Task: estimate the ωB97X-D3(BJ) result for gaseous RuH(iPr-amd)(CO)2⁺ (doublet, cation of: dicarbonyl(N,N'-diisopropylacetamidinato)hydridoruthenium).
Answer: Hirshfeld partial charge on ruthenium 0.37 e, Hirshfeld charge on the terminal H atom bonded to the central Ru -0.03 e, Hirshfeld q of the N,N'-iPr2-acetamidinate ligand 0.58 e, stockholder (Hirshfeld) charge on each carbon monoxide ligand 0.04 e, Hirshfeld atomic spin population of ruthenium 0.12 and Hirshfeld spin population on the terminal H atom bonded to the central Ru 0.00